DFT results

Crystal, Symmetry, Method, Effective mass of electrons [m₀]
K₂TlAsBr₆, R3, MS-PBEl, 0.49